Simulation summary

BaPtBi [No. 187]
functional: r2SCAN+rVV10
states at the Fermi level per eV per atom of its element (Ba 5d): 0.41
states at the Fermi level per eV per atom of its element (Pt 5d): 0.63
states at the Fermi level per eV per atom of its element (Bi 6s): 0.028
states at the Fermi level per eV per atom of its element (Bi 6p): 1.06

V3Te4 [No. 12]
functional: DFT-r2SCAN
states at the Fermi level per eV per atom of its element (V 3d): 1.07
states at the Fermi level per eV per atom of its element (Te 5s): 0.016
states at the Fermi level per eV per atom of its element (Te 5p): 0.21

Sr2RuPt3Ge4 [No. 115]
functional: DFT-r2SCAN
states at the Fermi level per eV per atom of its element (Sr 4d): 0.39
states at the Fermi level per eV per atom of its element (Ru 4d): 0.59
states at the Fermi level per eV per atom of its element (Pt 5d): 0.23
states at the Fermi level per eV per atom of its element (Ge 4s): 0.053
states at the Fermi level per eV per atom of its element (Ge 4p): 0.35

Cs2AgNiCl6 [No. 139]
functional: r2SCAN+U+rVV10
states at the Fermi level per eV per atom of its element (Ag 4d): 0.18
states at the Fermi level per eV per atom of its element (Ni 3d): 0.024
states at the Fermi level per eV per atom of its element (Cl 3p): 0.070

CaMg2Zn2Ga2 [No. 166]
functional: DFT-r2SCAN
states at the Fermi level per eV per atom of its element (Ca 3d): 0.41
states at the Fermi level per eV per atom of its element (Zn 3d): 0.008
states at the Fermi level per eV per atom of its element (Ga 4s): 0.011
states at the Fermi level per eV per atom of its element (Ga 4p): 0.29

Y4Si7 [Pmm2]
functional: DFT-r2SCAN
states at the Fermi level per eV per atom of its element (Y 4d): 0.49
states at the Fermi level per eV per atom of its element (Si 3p): 0.19

YRhSb [No. 62]
functional: DFT-r2SCAN
states at the Fermi level per eV per atom of its element (Y 4d): 0.43
states at the Fermi level per eV per atom of its element (Rh 4d): 0.51
states at the Fermi level per eV per atom of its element (Sb 5s): 0.020
states at the Fermi level per eV per atom of its element (Sb 5p): 0.31

Y3Al11 [No. 71]
functional: DFT-r2SCAN
states at the Fermi level per eV per atom of its element (Y 4d): 0.38
states at the Fermi level per eV per atom of its element (Al 3p): 0.18

NiCuAu6 [No. 139]
functional: DFT-r2SCAN
states at the Fermi level per eV per atom of its element (Ni 3d): 1.20
states at the Fermi level per eV per atom of its element (Cu 3d): 0.091
states at the Fermi level per eV per atom of its element (Au 5d): 0.10

TiV3Al2C2 [No. 156]
functional: DFT-r2SCAN
states at the Fermi level per eV per atom of its element (Ti 3d): 0.74
states at the Fermi level per eV per atom of its element (V 3d): 0.96
states at the Fermi level per eV per atom of its element (Al 3p): 0.12
states at the Fermi level per eV per atom of its element (C 2p): 0.049

La3Pt4In7 [No. 12]
functional: DFT-r2SCAN
states at the Fermi level per eV per atom of its element (La 5d): 0.69
states at the Fermi level per eV per atom of its element (La 4f): 0.090
states at the Fermi level per eV per atom of its element (Pt 5d): 0.20
states at the Fermi level per eV per atom of its element (In 5s): 0.055
states at the Fermi level per eV per atom of its element (In 5p): 0.39

CaLa8Rh4 [C2/m]
functional: DFT-r2SCAN
states at the Fermi level per eV per atom of its element (Ca 3d): 0.61
states at the Fermi level per eV per atom of its element (La 5d): 0.84
states at the Fermi level per eV per atom of its element (La 4f): 0.078
states at the Fermi level per eV per atom of its element (Rh 4d): 0.12

CsNaAu [No. 139]
functional: DFT-r2SCAN
states at the Fermi level per eV per atom of its element (Au 5d): 0.015

TaTe2 [P63/mmc]
functional: r2SCAN+rVV10
states at the Fermi level per eV per atom of its element (Ta 5d): 1.16
states at the Fermi level per eV per atom of its element (Te 5s): 0.011
states at the Fermi level per eV per atom of its element (Te 5p): 0.19

Hf2TiInN [No. 123]
functional: DFT-r2SCAN
states at the Fermi level per eV per atom of its element (Hf 5d): 0.56
states at the Fermi level per eV per atom of its element (Ti 3d): 0.23
states at the Fermi level per eV per atom of its element (In 5s): 0.005
states at the Fermi level per eV per atom of its element (In 5p): 0.063
states at the Fermi level per eV per atom of its element (N 2p): 0.052

HfZrTiNb [No. 99]
functional: DFT-r2SCAN
states at the Fermi level per eV per atom of its element (Hf 5d): 1.09
states at the Fermi level per eV per atom of its element (Zr 4d): 1.27
states at the Fermi level per eV per atom of its element (Ti 3d): 0.96
states at the Fermi level per eV per atom of its element (Nb 4d): 0.88